DFT results

We ran PET-OMAD-S (machine-learned potential) on Ge3Si5 (Amm2) and found that its lowest q = 0 optical phonon frequency ν_opt (minus sign if imaginary) is 63.67 cm-1. We ran MEAM (force field) on ω-titanium and found that its lowest q = 0 optical phonon frequency ν_opt (minus sign if imaginary) is 65.38 cm-1. We ran GGA-PBEsol on SnCSi2O8 (Immm) and found that its lowest q = 0 optical phonon frequency ν_opt (minus sign if imaginary) is -446.2 cm-1, its ⟨ε∞⟩ is 4.785 and its isotropically averaged refractive index n(λ → ∞) is 2.187. When zirconium silicon telluride (P4/nmm) (+1% biaxial strain in the (100) plane) is calculated with PBE+D3(BJ), the lowest q = 0 optical phonon frequency ν_opt (minus sign if imaginary) is 87.76 cm-1.